{"formula": "gallium zinc oxide (amorphous, 5 Ga per 1 Zn)", "case": "Ga atom (neighbours O at 1.75, 1.78 and 1.82 Å; nearest metal Ga at 3.01 Å; 2.43 Å from the defect) at an O vacancy (charge +2; the missing O was bonded to 2 Ga and 2 Zn; nearest metals Ga at 2.2 Å, Ga at 2.4 Å, Zn at 2.5 Å, Zn at 2.7 Å and Ga at 3.0 Å)", "xc": "LAK ΔSCF on r2SCAN geometries", "remark": "not checked against measurements; a learned potential made the glass; includes a lasting rearrangement of the glass; without the cell's charged background, about 0.2 eV higher per unit of positive charge", "core-level Ga 2p binding-energy shift (relative to its element's mean in the defect-free film) [eV]": 1.16}